DFT results

crystal  space group  case  method  Λ_median of heat-carrying phonons [nm]  median group velocity of heat-carrying phonons [km/s]  median τ of heat-carrying phonons [ps]
CaScAlSiO6  C2, #5  T = 300 K  DFT (r2SCAN)  30  3.9  6.1
tetragonal LiYbF4  -  T = 600 K  DFT (r2SCAN)  17  2.3  6.0
copper magnesium chromium sulfide (Cu2MgCr4S8)  R-3m, #166  T = 600 K  DFT (r2SCAN)  7.9  3.2  2.5
copper indium selenide (CuIn5Se8)  P-42m, #111  T = 600 K  r²SCAN+rVV10  27  1.6  14
strontium niobium fluoride (SrNbF7)  P21/m, #11  T = 300 K  DFT (r2SCAN)  2.6  2.1  1.4
β-BeI2  -  T = 600 K  r²SCAN+rVV10  12  1.4  8.1
HgGeTe  P3m1, #156  T = 300 K  r²SCAN+rVV10  4.7  1.3  4.5
α-AlO(OH)  -  T = 600 K  DFT (r2SCAN)  9.0  5.1  1.7